Simulation summary

| Formula | Space group | Theory | Magnitude of the longitudinal piezoelectric coefficient d33 along c [pC/N] |
|---|---|---|---|
| Sm4O4S3 | Amm2 | r2SCAN, for one domain at 0 K | 0.0 |
| SD-Li2PO2N | - | r2SCAN+rVV10, for one domain at 0 K | 5.2 |